At the ωB97M-V/SMD//B3LYP-D4 level, the reaction H₂O + Si(GeH₃)₂(OSiH₃)₂ → Si(OH)(GeH₃)(OSiH₃)₂ + GeH₄ in aqueous solution (non-ionized species at 1 mol·L⁻¹ in pure water, solvent not modeled explicitly) (remark: checked against only a few measurements) shows a Gibbs free energy change for the reaction at 25 °C of -111.1 kJ/mol and a ΔE_rxn (electronic) of -94.6 kJ/mol.
At the r²SCAN level, amorphous TaB₂ with one added Rh atom (starting positions at the largest voids, after relaxation, mean over sites) (remark: not checked against measurements; a learned potential made the glass) shows an E_sol (ref. bulk Rh) of -0.06 eV.